crystal  space group  system  method  remark  result
intermetallic NbRu2Al  No. 225  Ag atom occupying an Al lattice site (Ag_Al), substituted fraction x = 1/8  hybrid DFT (HSE06)  -  density of states N(E) averaged over approximately E_F ± 0.4 eV 0.274 states/eV per atom
ilmenite-type ZnGeO3  R-3  -  DFT-PBEsol  -  volume 9.9 A^3/atom
Pd2P (palladium phosphide)  No. 36  -  MACE-MPA-0 (machine-learned potential)  doubtful: it relaxed to a cell whose proportions differ from the given one's by over 8%  volume 15.0 A^3/atom
Sc6Sb2As3Te  No. 12  -  DFT (r2SCAN)  -  unit-cell parameter a 17.55 Å; b 3.993 Å; unit cell dimension c 8.070 Å
Hf2NbTi2C5 (hafnium niobium titanium carbide)  No. 166  -  r2SCAN+SOC  -  density of states N(E) averaged over approximately E_F ± 0.4 eV 0.207 states/eV per atom
BaCrO4 (barium chromium oxide)  No. 141  (110) surface plane, film 11.1 angstroms in thickness  AM05  -  EA 3.92 eV
TaNb2VN4  P3m1  -  MACE-MPA-0 (machine-learned potential)  -  arithmetic mean of the Voigt and Reuss shear moduli 129.8 GPa; Hill-averaged Young's modulus 343.8 GPa; C11 551.4 GPa; C12 215.5 GPa; C13 188.4 GPa; C33 662.7 GPa
(001)-oriented intermetallic Ca2Ni2Ga3 surface  No. 12  film 12.3 angstroms in thickness  DFT-PBEsol  -  work function Φ 3.65 eV
BeCu2Cl4  I-42m  neutral Cl vacancy, 35-atom cell  BEEF-vdW  -  total spin moment per cell 0.998 Bohr magnetons; maximum spin magnetic moment on a single atom 0.133 Bohr magnetons
(100)-oriented TiSi2C3 surface  No. 44  film 9.4 angstroms in thickness  mTASK  -  calculated lowest direct bandgap 1.608 eV
BaSc2As2 (barium scandium arsenide)  No. 139  (101) surface plane, film 8.3 angstroms in thickness  DFT-PBEsol  -  density of states N(E) averaged over approximately E_F ± 0.2 eV 1.133 states/eV per atom
(100)-oriented intermetallic V2In surface  No. 139  film 4.7 angstroms in thickness  PBEsol+DMFT  -  maximum long-time d-shell magnetic moment in the paramagnetic phase 0.326 Bohr magnetons; maximum instantaneous local moment of a d shell 1.972 Bohr magnetons; m*/m_band 1.314
(11-20)-oriented intermetallic Mo3Ru2Ni surface  No. 187  film 5.4 angstroms in thickness  HISS  -  density of states N(E) averaged over approximately E_F ± 0.2 eV 0.588 states/eV per atom
Ge3Si2  I41/amd  neutral H interstitial, 30-atom cell  DFT-PBEsol  -  calculated energy gap between occupied and unoccupied states 0.000 eV
intermetallic Ti2Rh3Cu  -  (10-10) thin film, ~7 Å thick ({211} of the parent cubic lattice)  BEEF-vdW  -  work function Φ 4.30 eV
intermetallic Mg4Rh2AuCu  No. 166  neutral Cu vacancy defect (Vac_Cu), 32-atom supercell  DFT (r2SCAN)  -  density of states N(E) averaged over approximately E_F ± 0.4 eV 0.351 states/eV per atom
L12 VPd3  -  K atom occupying a vanadium lattice site (K_V), substituted fraction x = 1/8  hybrid DFT (HSE06)  doubtful: it includes the strain energy of another functional's geometry  energy of substitution 2.51 eV
Al5P2Sb3  No. 44  -  hybrid DFT (HSE06)  -  calculated band gap 1.35 eV
intermetallic MoCo2Al  No. 123  -  EAM (force field)  doubtful: it relaxed to a cell whose proportions differ from the given one's by over 8%  volume 13.6 A^3/atom
Tl2Au4S3  Pmmn  neutral S interstitial, 36-atom cell  hybrid DFT (HSE06)  -  maximum host-atom displacement 0.416 Å
intermetallic Sr2MgAg  No. 123  -  PET-OMat-S (machine-learned potential)  -  C44 15.62 GPa; ν_VRH 0.296; polycrystalline longitudinal sound velocity 3.172 km s⁻¹; transverse sound velocity v_t of the polycrystalline aggregate 1.706 km s⁻¹; elastic-constant Debye temperature T_D 176.1 K
(100)-oriented intermetallic Nb2In5 surface  No. 127  film 15.0 angstroms in thickness  OFR2  -  work function Φ 4.08 eV
intermetallic Mg3Ru2Ga3  No. 189  Pt atom occupying a Ru lattice site (Pt_Ru), substituted fraction x = 1/6  mBEEF  -  density of states N(E) averaged over approximately E_F ± 0.4 eV 0.443 states/eV per atom
Fr2TaCl6 (francium tantalum chloride)  No. 225  S atom occupying a Cl lattice site (S_Cl), substituted fraction x = 1/24  DFT-PBEsol  -  energy of substitution 0.31 eV
La6In2N  Fm-3m  (111) surface, 11.6 Å film  DFT (LDA)  doubtful: it includes the strain energy of another functional's geometry  surface energy per unit area 0.89 J/m²
MoPt2Cu  P4/mmm  Nb substituting for Mo, 1 in 8  DFT (r2SCAN)  -  energy of substitution -0.95 eV
BaAgSbSe3  No. 11  -  DFT-PBEsol  -  average distance between Ba and its 10 nearest neighbours 3.416 Å
intermetallic TiAl3  -  (111) thin film, thickness ≈ 9 Å, Ir substituted for the outermost Al  DFT (LDA)  -  work function Φ 4.80 eV
intermetallic RhCu5  No. 155  -  MACE-MPA-0 (machine-learned potential)  -  C44 40.89 GPa; ν_VRH 0.350; polycrystalline longitudinal sound velocity 4.812 km s⁻¹; transverse sound velocity v_t of the polycrystalline aggregate 2.310 km s⁻¹; elastic-constant Debye temperature T_D 333.6 K
Sr2SbBr  No. 166  -  DFT (r2SCAN)  -  volume 37.1 A^3/atom
SrIn2SnO6 (strontium indium tin oxide)  -  (11-20) thin film, ~11 Å thick, indexed on the ordered crystal's axes  DFT-PBEsol  -  unit-cell parameter a 6.663 Å; b 8.658 Å; mean NN distance 2.118 Å; geometric thickness (center to center of the outermost atoms) 10.21 Å
CdHg4Zn3Te8  Cm  Sb substituting for Hg (site 1 of 4), 1 in 12  optPBE-vdW  doubtful: it includes the strain energy of another functional's geometry  energy of substitution 0.96 eV